Simulation summary

Q: What does EAM (force field) give for Pt10NiPd (Cm, monoclinic)?
A: The Hill-averaged shear modulus GH is 63.15 GPa, the Hill-averaged Young's modulus is 175.3 GPa, the highest Γ-point phonon frequency of the simulation cell is 205.4 cm-1, the ν_VRH is 0.388, the longitudinal sound velocity vl (polycrystalline) is 4.177 km/s and the speed of sound (shear waves, polycrystal) is 1.786 km/s.

Task: estimate the SCAN+rVV10 result for K2HgCl4 (C2/m, monoclinic) (remark: doubtful).
Answer: orientationally averaged effective hole mass (harmonic average) 1.737 m0